We ran a study of an altermagnet's splitting in HSE06 (with r2SCAN's k-mesh correction) on monoclinic SrCuCoF₇ (strontium copper cobalt fluoride) (No. 15) (remark: from a coarse k-mesh) and found that its HSE06 mean altermagnetic band splitting is 0.043 eV.

When orthorhombic V₃O₄ (vanadium oxide) (No. 74) is calculated with r2SCAN+U, the formation energy from the elements is -2.39 eV/atom.

When Ba4P2S (I-42d) is calculated with r2SCAN+rVV10, the net spin moment is 0.00 μB per atom.

When orthorhombic Sc₈Pt₃B₆ (scandium platinum boride) (No. 65) is calculated with r2SCAN, the maximum local magnetic moment is 0.39 μ_B, the magnetisation μ_0M is 0.00 T, the unsigned degree of spin polarisation at E_F is 0.0 % and the ferromagnetic stabilization energy relative to the lowest competing magnetic order is -4 meV per magnetic atom.

We ran r2SCAN on orthorhombic La-Au compound LaAu (No. 62) and found that its theoretical density is 10.10 g/cm³, its signed distance to the hull of all other phases (positive above) is -75 meV/atom, its cohesion energy is 4.57 eV/atom and its DOS(E_F) is 0.72 per eV per atom.

When orthorhombic LuAlSe₃ (lutetium aluminum selenide) (No. 62) is calculated with r2SCAN+rVV10, the volume per atom is 27.4 A^3/atom.

We ran r2SCAN+U+V (U and V by linear response) on monoclinic Cu₂Ni₂MnF₁₀ (copper nickel manganese fluoride) (No. 14) (element: Cu) and found that its maximum local magnetic moment (r2SCAN+U+V) is 4.19 μ_B.

We ran r2SCAN on orthorhombic CsBaInBr₄ (cesium barium indium bromide) (No. 74) and found that its formation energy from the elements is -1.80 eV/atom.